Simulation summary

Co2PtNi9 (P4/mmm); MACE-MPA-0 (machine-learned potential); shear modulus (Hill average) 102.6 GPa; Young's modulus (Hill average) 266.8 GPa; elastic constant C11 313.5 GPa; elastic constant C12 176.4 GPa; elastic constant C13 176.7 GPa; elastic constant C33 311.2 GPa
anatase titanium dioxide; MACE-MPA-0 (machine-learned potential); energy relative to the P21/c structure -83.37 meV/atom